DFT results

When rhombohedral Bi3SnSb6 (R3m) is calculated with r²SCAN+rVV10, the spin polarization of the current (negative for minority spin) is 0.00 %, the rms group velocity of electrons at the Fermi energy is 6.46 10⁵ m/s, the smallest principal plasma frequency is 2.61 eV, the ρλ product is 35.5 10⁻¹⁶ Ω m², the ρ × λ (best axis) is 31.0 10⁻¹⁶ Ω m² and the product of bulk resistivity and mean free path along the least favourable axis is 49.6 10⁻¹⁶ Ω m². We ran r²SCAN+rVV10 on Cs3In5Cl12 (Im-3m) and found that its spin polarization of the current (negative for minority spin) is 0.00 %, its rms group velocity of electrons at the Fermi energy is 7.85 10⁵ m/s, its smallest principal plasma frequency is 2.99 eV, its ρλ product is 46.2 10⁻¹⁶ Ω m², its ρ × λ (best axis) is 46.2 10⁻¹⁶ Ω m² and its product of bulk resistivity and mean free path along the least favourable axis is 46.2 10⁻¹⁶ Ω m². When KBaHgSbO6 (F-43m) is calculated with r²SCAN+rVV10, the spin polarization of the current (negative for minority spin) is 0.00 %, the rms group velocity of electrons at the Fermi energy is 2.58 10⁵ m/s, the smallest principal plasma frequency is 2.57 eV, the ρλ product is 23.3 10⁻¹⁶ Ω m², the ρ × λ (best axis) is 23.3 10⁻¹⁶ Ω m² and the product of bulk resistivity and mean free path along the least favourable axis is 23.3 10⁻¹⁶ Ω m². When A15 Mo3Ge is calculated with r2SCAN, the spin polarization of the current (negative for minority spin) is 0.00 %, the smallest principal plasma frequency is 5.77 eV, the largest plasma energy ħω_p along any direction is 5.77 eV, the ρλ product is 9.5 10⁻¹⁶ Ω m², the ρ × λ (best axis) is 9.5 10⁻¹⁶ Ω m² and the product of bulk resistivity and mean free path along the least favourable axis is 9.5 10⁻¹⁶ Ω m².